Calculated properties

CrPd3 [I4/mmm], at 10 GPa; r2SCAN meta-GGA; change in cell volume: -5.170 %
MgHg$_{3}$Se$_{4}$ (magnesium mercury selenide) [Pmm2, No. 25]; r2SCAN meta-GGA; energy relative to the ordered I$\bar{4}$2m structure: -1.783 meV per atom
intermetallic Pd$_{4}$CuIn$_{5}$ [P3m1, No. 156], (0001)-plane biaxial strain: +2%, cell clamped out of plane; mBEEF; average DOS within approximately ±0.2 eV of the Fermi level: 0.427 states/eV per atom
orthorhombic strontium molybdate(IV), +0.75% [001] uniaxial strain; r2SCAN meta-GGA (remark: doubtful); average DOS within approximately ±0.2 eV of the Fermi level: 0.405 states/eV per atom
SrIn6Zn4 [P-6m2]; GGA-PBEsol; V/N: 22.5 Å³/atom
intermetallic Ti$_{4}$Mn$_{3}$Fe [P4/mmm, No. 123]; SCAN; theoretical VBM–CBM gap: 0.00 eV
NpP [Fm-3m]; SevenNet-0 (machine-learned potential); heat of formation: -0.87 eV/atom
TeSe$_{3}$O [P1, No. 1]; GGA-PBEsol; lattice constant a: 4.059 Å; unit cell dimension b: 6.240 Å; c lattice constant: 9.761 Å; ρ$_{calc}$: 5.285 g/cc; mean nearest-neighbour distance: 2.246 Å; minimum distance from Se to its nearest neighbors: 2.328 Å
WCo7 [Fm-3m]; DFT-LDA; compression modulus: 274 GPa
silicon disulfide [Fd$\bar{3}$m, No. 227]; GGA-PBEsol; theoretical VBM–CBM gap: 0.00 eV
intermetallic Cd$_{2}$AuZn$_{3}$ [R$\bar{3}$m, No. 166], (0001) biaxial strain, ε = -1%; vdW-DF; average DOS within approximately ±0.2 eV of the Fermi level: 0.258 states/eV per atom
Fe$_{3}$Se (iron selenide) [Cmcm, No. 63]; r2SCAN meta-GGA; V/N: 14.1 Å³/atom
arsenic trioxide [R3m, No. 160]; GLLB-SC; conduction-band effective mass: 0.45 m_e
CuInSn2O6 [R3]; LDA+U; average DOS within approximately ±0.2 eV of the Fermi level: 0.473 states/eV per atom
intermetallic Pd$_{2}$Cu$_{3}$ [I4/mmm, No. 139]; EAM (force field) (remark: doubtful: it relaxed to a cell whose proportions differ from the given one's by over 8%); V/N: 13.4 Å³/atom
C6H4N2O [P21/c], at 2 GPa; r²SCAN+D3(BJ); conduction-band effective mass: 3.26 m_e
In2GaBNP3 [P1], +2% biaxial strain in the (010) plane, other dimensions held; HSE06 hybrid DFT; theoretical VBM–CBM gap: 0.73 eV
C$_{12}$H$_{10}$Cl$_{2}$ZnN$_{2}$O$_{4}$ [P$\bar{1}$, No. 2]; rVV10; V/N: 10.4 Å³/atom
Sr2Au10AlGa [P-4m2]; GGA-PBEsol; average DOS within approximately ±0.4 eV of the Fermi level: 0.345 states/eV per atom
TaW$_{2}$AlC$_{2}$ (tantalum tungsten aluminum carbide) [P6$_{3}$/mmc, No. 194]; LAK; average DOS within approximately ±0.4 eV of the Fermi level: 0.491 states/eV per atom
K$_{4}$WO$_{5}$ (potassium tungsten oxide) [I4, No. 79], (110)-plane biaxial strain: +2%, cell clamped out of plane; r2SCAN meta-GGA; theoretical VBM–CBM gap: 3.73 eV
Mg$_{3}$Sc$_{2}$O$_{6}$ (magnesium scandium oxide) [R3m, No. 160]; r2SCAN meta-GGA; hole eff. mass (directional harmonic avg.): 1.408 m_e
tetragonal Ti2TaMoRh2 [P4mm, #99], on the lattice of Ti2TaMoCu2; BLYP; theoretical VBM–CBM gap: 0.00 eV
Mg$_{3}$SiO [Pm$\bar{3}$m, No. 221]; vdW-DF-C09; heat of formation: -1.13 eV/atom